DFT results

AM05 gives Ir substituting for Pt (11-fold site) in Pt5SnP (P4/mmm) (1 in 20) a D(E) averaged from about 0.4 eV below to about 0.4 eV above E_F of 0.334 states/eV per atom. WC gives tetragonal BaMg2AuSi (100) (I4mm) (slab thickness = 9.1 Å) a D(E) averaged from about 0.2 eV below to about 0.2 eV above E_F of 0.484 states/eV per atom. r2SCAN+rVV10 predicts that a neutral In vacancy (site 2 of 3) in ScIn6AlN8 (C2/m) (32-atom cell, from the pure elements) has a defect formation energy of 4.99 eV. optPBE-vdW predicts that As substituting for Si in ZrPtSi (Pnma) (1 in 8) has a substitution energy of 0.57 eV. PBEsol predicts that orthorhombic SrZn2Al5 (010) (Immm) (slab thickness = 11.0 Å) has a vacuum work function of 4.14 eV. r2SCAN+SOC gives the neutral point defect Y_Au (next to 4 Al, 5 Au and 1 Y) in triclinic YAu8Al4 (P-1) (26-atom host supercell) a D(E) averaged from about 0.4 eV below to about 0.4 eV above E_F of 0.304 states/eV per atom. r2SCAN+SOC predicts that tetragonal Zr2N (001) (I41/amd) (slab thickness = 11.9 Å) has a γ_surf of 1.82 J/m2. r²SCAN predicts that tetragonal ErSF (100) (P4/nmm) (slab thickness = 3.7 Å) (remark: not the ground state) has an electron affinity of 5.24 eV. BEEF-vdW predicts that the neutral point defect Ag_Cu (8-fold site) in tetragonal AgCu2Al (P4mm) (32-atom supercell, referenced to the pure elements) (remark: doubtful: it includes the strain energy of another functional's geometry) has a defect formation energy of 0.81 eV. PBEsol gives a neutral O interstitial in Ta13W3 (Amm2) (32-atom cell, Ta-rich) a defect formation energy of -3.72 eV. PBEsol gives hexagonal Lu2O2Se (11-20) (P63/mmc) (slab thickness = 5.6 Å) an electron affinity of 3.02 eV. PET-OMAD-S (machine-learned potential) gives a neutral Ru vacancy (site 2 of 2) in Ti5Ru4Ga (P4/mmm) (40-atom cell, from the pure elements) a defect formation energy of 2.66 eV. optB88-vdW gives cubic Ba2MgSO6 (Fm-3m) a calculated energy band gap of 1.53 eV. HSE06 predicts that S substituting for O in double perovskite Sr2AlTaO6 (Fm-3m) (1 in 24) has a calculated width of the largest electronic gap close to E_F of 4.604 eV and a calculated ε(lowest unoccupied) − ε(highest occupied) of 4.604 eV. optB88-vdW predicts that the point defect Zn_W (8-fold site) in monoclinic W2As3 (C2/m) (1 in every 12 substituted) has a D(E) averaged from about 0.4 eV below to about 0.4 eV above E_F of 0.414 states/eV per atom. r2SCAN+D3(BJ) predicts that monoclinic HfTe2Cl2 (C2/m) has an average distance from Te to the nearest atom of 2.760 Å.